{"compound": "intermetallic LaCaNi₄In₂", "space_group": "#187", "method": "PET-OMat-S (machine-learned potential)", "atomic volume [Å³/atom]": 19.9}
{"compound": "magnesium beryllium selenide MgBeSe₂", "space_group": "#122", "method": "DFT (LDA)", "compression modulus [GPa]": 65}
{"compound": "MgZn3S4", "space_group": "P-43m", "method": "WC", "ΔEf [eV per atom]": -0.92}
{"compound": "YRuO3", "space_group": "Pnma", "system": "+2.4% biaxial strain in the (010) plane, other dimensions held", "method": "DFT-PBEsol", "remark": "without LO-TO splitting", "highest Γ-point phonon frequency [cm^-1]": 562}
{"compound": "intermetallic Sr₂IrCu", "space_group": "#160", "method": "DFT (LDA)", "atomic volume [Å³/atom]": 28.9}
{"compound": "LiThNS", "space_group": "#166", "method": "DFT-PBEsol", "electron effective mass [m_0]": 0.68}
{"compound": "Sc2Zr2BiSb", "space_group": "I4mm", "method": "rVV10", "N(E) within ~0.2 eV of EF [states/eV per atom]": 1.046}
{"compound": "Hg₂Mg₃S₂Te₃", "space_group": "#160", "method": "DFT-r2SCAN", "ρ [g cm⁻³]": 5.083, "nearest-neighbor distance averaged over all atoms [Å]": 2.625, "cell length a [Å]": 4.398, "c-axis lattice parameter [Å]": 53.87, "first-shell ⟨d⟩ at the Mg site [Å]": 2.672}
{"compound": "Sr₂ZnCd₃Pb₂Si₂", "space_group": "#5", "method": "PET-OMat-S (machine-learned potential)", "atomic volume [Å³/atom]": 26.3}
{"compound": "Mg2ScWSO5", "space_group": "P1", "method": "r2SCAN+D3(BJ)-ATM", "atomic volume [Å³/atom]": 12.2}
{"compound": "Pb₄Se₂STe", "space_group": "#8", "method": "DFT (LDA)", "compression modulus [GPa]": 57}
{"compound": "In₅NP₄", "space_group": "#160", "method": "DFT-PBEsol", "atomic volume [Å³/atom]": 23.3}
{"compound": "BSb", "space_group": "#136", "method": "HISS", "atomic volume [Å³/atom]": 18.6}
{"compound": "potassium beryllium phosphide KBeP", "space_group": "#194", "method": "DFT-r2SCAN", "cell length a [Å]": 3.739, "c-axis lattice parameter [Å]": 10.30, "ρ [g cm⁻³]": 2.105, "nearest-neighbor distance averaged over all atoms [Å]": 2.560}
{"compound": "AsSCl", "space_group": "#11", "method": "DD-RSH-CAM", "computed Eg^dir [eV]": 2.231}
{"compound": "strontium gallium oxide SrGa₂O₄", "space_group": "#4", "method": "DFT-HSE06", "computed Eg^dir [eV]": 4.811}
{"compound": "Sn4ZrS4Se6", "space_group": "P3m1", "method": "PET-OMAD-S+D3(BJ) (machine-learned potential)", "lowest zone-center optical phonon frequency (negative if imaginary) [cm^-1]": 18.49}
{"compound": "SiO2", "space_group": "Ama2", "lab value": "SiO2 (quartz, P3121): band gap = 9.0 eV (approximate)", "method": "DFT-HSE06", "computed electronic band gap [eV]": 7.56}
{"compound": "PbSiO4", "space_group": "P2221", "method": "DFT-r2SCAN", "atomic volume [Å³/atom]": 17.7}
{"compound": "potassium zirconium fluoride KZrF₅", "space_group": "#71", "method": "SG4", "θD from elastic constants [K]": 262.3}
{"compound": "hafnium zirconium selenide HfZrSe₁₀", "space_group": "#38", "method": "SCAN+rVV10", "energy of mixing ΔE_mix (reference states: ZrSe₅ and HfSe₅, both in space group Cmcm) [meV per atom]": 0.207}
{"compound": "niobium fluoride NbF₄", "space_group": "#139", "system": "+1% [100] uniaxial strain", "method": "vdW-DF-cx", "N(E) within ~0.2 eV of EF [states/eV per atom]": 0.684, "E(ε) − E(0) [meV per atom]": 1.105, "uniaxial stress σ (positive in tension) [GPa]": 2.863}
{"compound": "intermetallic AgCuIn", "space_group": "#107", "system": "(100) in-plane biaxial strain of -3%", "method": "DFT-r2SCAN", "remark": "without LO-TO splitting", "highest Γ-point phonon frequency [cm^-1]": 159}
{"compound": "TaTiCN", "space_group": "#44", "method": "DFT-HSE06", "remark": "doubtful: it includes the strain energy of another functional's geometry", "ΔEf [eV per atom]": -0.75}
{"compound": "GeTiO₃", "space_group": "#148", "method": "DFT-PBEsol", "remark": "without LO-TO splitting", "highest Γ-point phonon frequency [cm^-1]": 679}
{"compound": "sodium silver indium selenide Na₂AgInSe₂", "space_group": "#187", "method": "DFT-r2SCAN", "atomic volume [Å³/atom]": 23.8}
{"compound": "rhodium germanide RhGe₂", "space_group": "#225", "method": "DFT-HSE06", "remark": "without LO-TO splitting", "highest Γ-point phonon frequency [cm^-1]": 189}
{"compound": "barium platinum zinc germanide BaPtZn₂Ge", "space_group": "#107", "method": "DFT-r2SCAN", "N(E) within ~0.2 eV of EF [states/eV per atom]": 0.382, "direction-averaged ωp [eV]": 4.367, "Drude plasma frequency for light polarized in the basal plane [eV]": 4.036, "Drude plasma frequency for light polarized along c [eV]": 4.963, "orientationally averaged ρλ figure of merit [10⁻¹⁶ Ω m²]": 18.60, "ab-plane ρ × λ [10⁻¹⁶ Ω m²]": 18.65}
{"compound": "intermetallic TiPtAuAg", "space_group": "#119", "method": "AM05", "N(E) within ~0.2 eV of EF [states/eV per atom]": 0.984, "mean carrier speed at the Fermi energy [10⁵ m/s]": 1.606}
{"compound": "intermetallic SrNb₂Cu₂", "space_group": "#139", "method": "vdW-DF3-opt2", "ΔEf [eV per atom]": 0.28}
{"compound": "intermetallic ZrGa₂", "space_group": "#191", "system": "shear strain of +4.5% between the [0001] and [112̄0] directions", "method": "DFT (LDA)", "remark": "without LO-TO splitting", "highest Γ-point phonon frequency [cm^-1]": 311}
{"compound": "KRhO2", "space_group": "P-3m1", "method": "r2SCAN+D3(BJ)-ATM", "remark": "without LO-TO splitting", "highest Γ-point phonon frequency [cm^-1]": 513}